First-principles data

Within TASK, an N vacancy near the interface of Si₃N₄ on the polar faces of Al₀.₂₅Ga₀.₇₅N (Al₀.₂₅Ga₀.₇₅N(000-1)/a-Si₃N₄, N face, interface 2, 1.4 Å into a-Si₃N₄, site coordinated by 3 Si) (remark: one site in one model; a metastable level in HSE06; the same calculation in HSE06 missed its lab check) is found to have a transition level above valence band of Al0.25Ga0.75N (+1/0) of 3.16 eV.